amorphous SiO2 with 4.1 OH per 100 Å² of surface, H2O adsorbed on a full inhibitor layer of 2,2,6,6-tetramethyl-3,5-heptanedione (enol) (bound by Hthd + OH* → C11H19O2* + H2O; 1.4 per nm²), cell footprint 1.45 nm², gas pressure set to 10 Pa; transition-state theory on optB88-vdW//r²SCAN+rVV10 (remark: r2SCAN+rVV10 missed its lab check on layers' densities and losses; one patch of a glass that a learned potential made; the reference surface relaxed to a lower form; the slab has a lower form); log10 of the equilibrium fractional coverage by the intact molecule, ignoring reactions (250 °C): -7.2